Calculated properties

Task: estimate the RPBE on r2SCAN geometries result for W on Zr's site in amorphous Ru50Zr50 (mean over sites) (remark: the same calculation in r2SCAN missed its lab check; a learned potential made the glass; only 1 site gave a value; sites were chosen for an easy hop of the host's atom).
Answer: excess activation energy of vacancy-mediated hopping over Zr's own (hop barrier difference less vacancy binding) 0.48 eV

Task: estimate the RPBE on r2SCAN geometries result for substitutional copper on an zirconium site in a-Zr$_{41}$Si$_{11}$N$_{48}$ (avg. over sites) (remark: not checked against measurements; a learned potential made the glass; other atoms move most in some hops; some hops don't start from their lowest state; some hops differ from the host atom's; only 2 sites gave a value; sites were chosen for an easy hop of the host's atom).
Answer: excess activation energy of vacancy-mediated hopping over Zr's own (hop barrier difference less vacancy binding) -1.37 eV

Task: estimate the RPBE on r2SCAN geometries result for substitutional rhodium on an zirconium site in a-Ru$_{50}$Zr$_{50}$ (avg. over sites) (remark: the same calculation in r2SCAN missed its lab check; a learned potential made the glass; some hops end in hardly any well; only 1 site gave a value; sites were chosen for an easy hop of the host's atom).
Answer: excess activation energy of vacancy-mediated hopping over Zr's own (hop barrier difference less vacancy binding) 0.09 eV

Q: What does PBEsol on r2SCAN geometries give for Rh on Zr's site in amorphous Ni50Zr50 (mean over sites) (remark: the same calculation in r2SCAN missed its lab check; a learned potential made the glass; only 1 site gave a value; sites were chosen for an easy hop of the host's atom)?
A: The excess activation energy of vacancy-mediated hopping over Zr's own (hop barrier difference less vacancy binding) is 0.80 eV.